{"formula": "amorphous Al2O3 on monolayer MoS2", "case": "added S atom (bonded to 1 S at 2.02 Å and 1 Al at 2.41 Å with an angle of 120°; 0.6 Å into the amorphous Al2O3 from the interface) at S on O's site (charge +2; 0.6 Å into the amorphous Al2O3 from the interface) in a stack", "xc": "HSE06 on HSE06+D3(BJ) geometries", "remark": "one small model of the interface; includes a wider rearrangement of the stack; atoms move off their sites", "IAO atomic charge of sulfur in the electronic ground state [e]": -0.21}